First-principles data

Ta2RuFe3 (P63/mmc), (10-10) surface, 4.1 Å film by HSE12 -> work function 4.11 eV
heterogenite-3R (HCoO2), (10-10) surface plane, 8.2-Å-thick slab by DFT (r2SCAN) -> work function 5.86 eV
IrRh3 (110) (Pmmm), 10.9-Å-thick slab by r²SCAN+SOC -> work function 5.25 eV
Ag2CuSbSe4 (100) (I-42m), 5.7-Å-thick slab by DFT-PBEsol -> work function 4.98 eV
La4In2O (100) (I4/mmm), 4.9-Å-thick slab by DFT-PBEsol -> work function 2.72 eV
Fe3As (0001) (P6_3/mmc), 8.4-Å-thick slab by HSE03 -> work function 4.42 eV
RuB, (11-20) film, about 7 Å thick, with Os for the outermost Ru by DFT-PBEsol -> work function 4.98 eV
Ta2Ir2AlSb (110) (I-42d), 6.4-Å-thick slab by r²SCAN+D3(BJ)-ATM -> work function 4.38 eV
CaIrO3, (001) film, about 10 Å thick, with S for the outermost O by DFT-PBEsol -> work function 4.51 eV
ScAuAgGa, (110) slab, roughly 9 Å in thickness, outermost Ag sites occupied by Zn by DFT (r2SCAN) -> work function 4.04 eV
Pd7Cu5 (100) (C2/m), 10.8-Å-thick slab by vdW-DF-cx -> work function 5.04 eV
Pt4Ag, (101) slab, ~10 Å slab cut parallel to {531} of the cubic parent structure, with Ni occupying the outermost Pt sites by DFT (r2SCAN) (remark: doubtful) -> work function 4.69 eV